Calculated properties

DFT (LDA) gives Cu2Si in Fm-3m a lowest optical phonon at the zone centre (negative if imaginary) of 172.1 cm⁻¹.
optB88-vdW gives the Ni-Ag-In compound NiAgIn in No. 216 a lowest optical phonon at the zone centre (negative if imaginary) of 131.8 cm⁻¹.
DFT (r2SCAN) predicts that In5GaAs2Sb4 in C2 has a lowest optical phonon at the zone centre (negative if imaginary) of 43.39 cm⁻¹.
DFT-PBEsol gives TaLa2LiS4O2 in No. 1 a lowest optical phonon at the zone centre (negative if imaginary) of 84.92 cm⁻¹, a mean electronic relative permittivity of 7.097 and a long-wavelength refractive index (mean over directions) of 2.664.
DFT (r2SCAN) gives hafnium silicide (Hf3Si2) in No. 127 (-3% isotropic strain within the (110) plane) a lowest optical phonon at the zone centre (negative if imaginary) of 104.5 cm⁻¹.
r²SCAN+D3(BJ)-ATM gives PdRb2SSe in No. 44 a lowest optical phonon at the zone centre (negative if imaginary) of 58.63 cm⁻¹, a mean electronic relative permittivity of 5.417 and a long-wavelength refractive index (mean over directions) of 2.327.
DFT (LDA) gives indium gallium aluminum antimonide (InGa2Al3Sb6) in No. 156 a lowest optical phonon at the zone centre (negative if imaginary) of 27.55 cm⁻¹.
DFT (r2SCAN) predicts that SiGe in No. 38 (+4.5% [100]/[001] shear strain) has a lowest optical phonon at the zone centre (negative if imaginary) of 75.59 cm⁻¹.
DFT-PBEsol predicts that the Eu-Ni-Zn-Al compound EuNiZnAl2 in No. 107 has a lowest optical phonon at the zone centre (negative if imaginary) of 107.5 cm⁻¹.
DFT-PBEsol gives strontium cobalt oxide (Sr2CoO3) in No. 71 (at the lattice parameters of Ca2CoO3) a lowest optical phonon at the zone centre (negative if imaginary) of 139.6 cm⁻¹.
DFT (r2SCAN) predicts that the Pt-Au-Zn-Hg compound Pt3Au6ZnHg2 in No. 35 (+2% isotropic strain within the (100) plane) has a lowest optical phonon at the zone centre (negative if imaginary) of 30.17 cm⁻¹.
PET-OMat-S (machine-learned potential) gives the Co-Fe compound Co2Fe7 in No. 162 a lowest optical phonon at the zone centre (negative if imaginary) of 126.6 cm⁻¹.
PET-OMat-S (machine-learned potential) gives indium gallium aluminum antimonide (InGa3Al2Sb6) in No. 156 a lowest optical phonon at the zone centre (negative if imaginary) of 25.94 cm⁻¹, a mean lattice thermal conductivity at 300 K of 9.605 W/(m K), a lattice thermal conductivity across the c axis at 300 K of 10.58 W/(m K), a lattice thermal conductivity along the c axis at 300 K of 7.654 W/(m K) and a mean lattice thermal conductivity at 300 K with a single isotope of each element of 9.708 W/(m K).
DFT (r2SCAN) predicts that indium gallium aluminum phosphide (InGaAlP3) in No. 156 has a lowest optical phonon at the zone centre (negative if imaginary) of 59.44 cm⁻¹, a mean lattice thermal conductivity at 300 K of 37.53 W/(m K), a lattice thermal conductivity across the c axis at 300 K of 42.81 W/(m K), a lattice thermal conductivity along the c axis at 300 K of 26.96 W/(m K) and a mean lattice thermal conductivity at 300 K with a single isotope of each element of 38.23 W/(m K).
MACE-MPA-0 (machine-learned potential) predicts that barium nickel silicide (BaNi2Si) in No. 166 has a lowest optical phonon at the zone centre (negative if imaginary) of 52.22 cm⁻¹.
CHGNet 0.3.0 (machine-learned potential) gives the Cu-Pb-Bi compound CuPbBi in No. 216 (external pressure of 3 GPa) a lowest optical phonon at the zone centre (negative if imaginary) of 49.93 cm⁻¹.